Computed values

amorphous InGaZnO4 of low density (5.53 g/cm³), Ga atom (neighbours O at 1.84, 1.89, 2.03 and 2.09 Å; H at 1.62 Å; nearest metal Zn at 2.80 Å; 1.62 Å from the defect) at interstitial H (charge -1; as H on metal; nearest metals Ga at 1.6 Å, Zn at 2.0 Å, Ga at 2.6 Å, Zn at 3.1 Å and In at 3.2 Å) | r²SCAN (remark: not checked against measurements; a learned potential made the glass; usually not the lowest form at this charge; without the cell's charged background, about 0.2 eV higher per unit of positive charge; with the core hole its sign may differ) | initial-state Ga 1s binding-energy shift (relative to its element's mean in the defect-free film) -0.16 eV | initial-state Ga 1s binding-energy shift (relative to the same atom without the defect) -0.33 eV